Simulation summary

| formula | symmetry | case | functional | result | measured |
|---|---|---|---|---|---|
| SnSr3O | #194 | - | HSE | calculated lowest direct bandgap 1.28 eV; bandgap calculated with spin–orbit coupling (SOC) 1.07 eV; ρ_calc 4.71 g/cc; E_hull (compound itself excluded from the hull) 31 meV/atom | SnSr3O (perovskite type, Pm-3m): density 4.78 g/cm³ |
| Pt20Co4BP3 | #123 | (001) surface plane, slab: large | learned potential, on a structure that it relaxed and DFT didn't | ML-potential ΔE_ads(H2O) on the ML-relaxed, not DFT-relaxed, structure -0.71 eV; ML-potential ΔE_ads(NH3) on the ML-relaxed, not DFT-relaxed, structure -1.61 eV; adsorption energy of H2O relative to that of NH3 from a machine-learned interatomic potential (geometry optimized with the potential, not with DFT) 0.91 eV | - |
| AuNi3N | #194 | (10-11) surface plane, no spin | r²SCAN | surface energy 1.47 J m-2 | - |
| MgSnN2 (magnesium tin nitride) | #33 | - | r²SCAN | shear modulus of elasticity 67 GPa; elastic modulus (E) 171 GPa | - |